Calculated properties

r²SCAN with HSE06 band edges gives ErAs on SiGe(001) (remark: this method failed its lab check; 4f levels left out) an electron injection barrier of 0.30 eV and a hole injection barrier of 0.73 eV.